Calculated properties

At the HSE level, H_i near the m-HfO2(001)/a-SiO2 interface (site in a-SiO2 at 0.9 Å from interface no. 1, bound to 1 O in the +1 state and to 1 Si in the -1 state) (remark: one site in one model; shallow levels aren't counted) shows a stable charge with the Fermi level at the VBM of monoclinic HfO2 of 1 e and a stable charge with the Fermi level at the CBM of monoclinic HfO2 of -1 e.